With DFT-r2SCAN, we obtain for Sc₂Cu₅Ga₃ [Cmc2₁] a density of 7.03 g/cc, a formation energy with respect to competing phases of 46 meV/atom, an atomisation energy per atom of 3.94 eV atom⁻¹ and a density of states at the Fermi level of 0.26 per eV per atom.
Calculations on Sc₃Ge₄ [Cmcm] with DFT-r2SCAN yield a degree of elongation of the equilibrium particle shape of 1.02, a flatness of the Wulff construction of 1, a surface area fraction of the dominant form on the equilibrium crystal shape of 23 %, a weighted surface energy of the Wulff shape of 1.047 J/m², a formation energy of a 5 nm nanoparticle of -0.584 eV atom⁻¹ and a sphericity (Wulff construction) of 0.95.
With the study of adsorption in HSE06 (starting from r2SCAN's structures), we obtain for scheelite HfGeO₄(001) an E_ads of H₂O (HSE06) of -0.83 eV, an E_ads of NH₃ (HSE06) of -0.92 eV and a HSE06 adsorption energy difference (H₂O minus NH₃) of 0.09 eV.
With DFT-PBEsol, we obtain for the (210) surface of ZrW2 [Fd-3m] an E_surf of 3.34 J/m².